Calculated properties

At the PBEsol on HSE06 geometries level, the H_{i}–Y_{Zr} pair in baddeleyite (ZrO2) (charge -1, spin 1/2, about C1 symmetry, nucleus: Zr with 7 O at 2.03 to 2.29 Å, 3.32 Å from the atom with the most spin) (remark: hardly checked against measurements for such a metal; this charge is never the stable one; much of the isotropic part may be the PAW potential's error; the isotropic part is numerically unsure by about 3 MHz; the orbital term is left out, and may be large; the isotropic part lacks core polarization) shows a ⁹¹Zr isotropic hyperfine coupling constant of 6.84 MHz.